{"compound": "Ge segregated at the Σ7 (213̄0)[0001] symmetric tilt grain boundary in hcp Ru", "system": "0.61 nm² per solute atom", "method": "PBEsol", "remark": "the same calculation in r2SCAN missed its lab check", "segregation energy from a substitutional site in bulk Ru (negative if bound) (most stable site) [eV]": -1.27}